C [Fd-3m], O on C's site next to Sn on C's site, charge -1, C1 symmetry, atom: the defect's O, with 1 C and 1 Sn as neighbours by r²SCAN => C–O–Sn bond angle 113 deg